DFT results

Within optB88-vdW, the Ir-Pt compound IrPt7 (Fm-3m, No. 225) is found to have a density of states within about 0.4 eV of the Fermi level of 1.493 states/eV per atom.
Mn substituting for Ru (13-fold site) in NbRu3Si2 (P4/mmm) (1 in 12) was studied in DFT (PBEsol), where its density of states within about 0.4 eV of the Fermi level equals 0.560 states/eV per atom.
Cd substituting for Mg in MgAu5Ag2 (C2/m) (1 in 4) was studied in DFT (PBEsol), where its density of states within about 0.4 eV of the Fermi level equals 0.280 states/eV per atom.
Within vdW-DF-C09, the Au-In compound AuIn2 (Fm-3m, No. 225) is found to have a density of states within about 0.4 eV of the Fermi level of 0.322 states/eV per atom.
Within DFT (PBEsol), the Ba-Ca-Pb compound BaCa7Pb16 (Pm, No. 6) is found to have a density of states within about 0.4 eV of the Fermi level of 0.482 states/eV per atom.
Au substituting for Pd in B2 PdAl (Pm-3m) (1 in 16) was studied in HSE12s, where its density of states within about 0.4 eV of the Fermi level equals 0.274 states/eV per atom.
A neutral nickel-on-tin antisite (6-fold site) in copper nickel tin antimonide CuNi3Sn2Sb (Cm, No. 8) (supercell size: 35 atoms) was studied in vdW-DF2, where its density of states within about 0.4 eV of the Fermi level equals 0.575 states/eV per atom.
A neutral zirconium-on-copper antisite in zirconium copper phosphide Zr2CuP (Amm2, No. 38) (supercell size: 28 atoms) was studied in r2SCAN+D3(BJ)-ATM, where its density of states within about 0.4 eV of the Fermi level equals 0.557 states/eV per atom.
A neutral copper monovacancy in Au-Cu-Zn compound Au2CuZn4 (R-3m, No. 166) (supercell size: 28 atoms) was studied in DFT (LDA) (remark: doubtful), where its density of states within about 0.4 eV of the Fermi level equals 0.257 states/eV per atom.
A neutral Ti vacancy in Ti2WIn (P4/mmm) (32-atom cell) was studied in HSE12, where its density of states within about 0.4 eV of the Fermi level equals 0.397 states/eV per atom.
Within vdW-DF-cx, Nb4Pt5 (I4/mmm) is found to have a density of states within about 0.4 eV of the Fermi level of 0.944 states/eV per atom.
Within hybrid DFT (HSE06), hcp Au (remark: doubtful) is found to have a density of states within about 0.4 eV of the Fermi level of 0.297 states/eV per atom.